crystal, case, method, result
Ge(OH)-OGeOH cluster model of GeO at the second transition state of Ge–O cleavage by F⁻(aq), "3 further explicit waters, etchant at 1 mol/L, associative path; at this point: 2 H transfers", B3LYP-D4/C-PCM, distance between the central Ge and the leaving O 1.879 angstrom; imag. freq. (abs. value) 777 cm⁻¹
first transition state in the aqueous cleavage of the Ge-O bond of Ge(OH)3-OSiH3 (a cluster model of SiGe's oxide) by water, "2 further explicit waters, in pure water, associative path; at this point: Ge-O forms", B3LYP-D4/C-PCM, distance between the central Ge and the leaving O 1.775 angstrom; imag. freq. (abs. value) 59 cm⁻¹; incipient Ge–O bond length 2.703 angstrom; forming bond–leaving group bond angle 176 degrees
"TS2 (Ge–O hydrolysis by H2O, GeO2 model cluster Ge(OH)3-OGe(OH)3, aqueous phase)", "2 further explicit waters, in pure water, associative path; at this point: 2 H transfers", B3LYP-D4/C-PCM, distance between the central Ge and the leaving O 1.821 angstrom; imag. freq. (abs. value) 626 cm⁻¹
reaction intermediate for Ge–O bond cleavage by OH⁻ in the GeO2 cluster model Ge(OH)3-OGe(OH)3 in aqueous solution, "4 further explicit waters, etchant at 1 mol/L, associative path; at this point: adduct", B3LYP-D4/C-PCM, distance between the central Ge and the leaving O 1.906 angstrom
first transition state in the aqueous cleavage of the Ge-O bond of GeH3-OH by acid hydrolysis with H3O⁺, "3 further explicit waters, etchant at 1 mol/L, associative path; at this point: Ge-O forms and H transfer", B3LYP-D4/C-PCM, distance between the central Ge and the leaving O 1.930 angstrom; imag. freq. (abs. value) 300 cm⁻¹; incipient Ge–O bond length 2.532 angstrom; forming bond–leaving group bond angle 179 degrees